Calculated properties

With RPBE at r²SCAN's lattice, we obtain for the nitrogen–vacancy complex (N(O)–V(In)) in bixbyite In2O3 (space group #206) (charge 0, C1 symmetry) a bond length r(N–O) in the defect centre of 1.247 angstrom.